Simulation summary

Crystal; Case; Theory; Remark; Adsorption energy before reaction (negative if bound) [eV]; Reaction energy (from the separated reactants to the separated products) [eV]; Reaction energy (from the separated reactants to the adsorbed products, before desorption) [eV]; Desorption energy of the gaseous product [eV]
hydroxylated α-cristobalite SiO₂(101) with 4.9 single silanols per nm²; "reaction O-Ni(iPr-amd)* + H2S → O-Ni(SH)* + HiPr-amd (co-reactant's ligand exchange; following O-H* + Ni(iPr-amd)2 → O-Ni(iPr-amd)* + HiPr-amd; the grafted Ni is bonded to one O and one OH of the surface; iPr-amd = N,N'-diisopropylacetamidinato), 1.63 nm² surface cell"; r2SCAN+rVV10; "not checked against measurements; the reference surface isn't in its lowest form; the reference surface relaxed to a lower form"; -0.66; 0.38; -0.77; 1.15